## C4H9PO4Se in Pc
HSE06+D3 results
calculated electronic band gap: 5.0 eV

## BeSnPAs in Cc
HSE06 results
calculated electronic band gap: 1.4 eV

## Ti4VIn3 in I4/mmm, +1% uniaxial strain along [100]
PBEsol results
calculated electronic band gap: 0.0 eV

## Ti2ZrRuN4 in P-6m2, at the lattice parameters of Ti2MoRuN4
LAK results
calculated electronic band gap: 0.0 eV

## In3Ga3PSb5 in Pm
PBEsol0 results
calculated electronic band gap: 1.1 eV

## NiGe in P213
HSE06 results
calculated electronic band gap: 0.0 eV

## NaAlW2O8 in P-3m1
rSCAN results
calculated electronic band gap: 5.1 eV

## Cu2ZnSnS4 in Pmn21
PBEsol results
remark: doubtful: the gap is so narrow that the bands may be crossed or inverted
calculated electronic band gap: 0.1 eV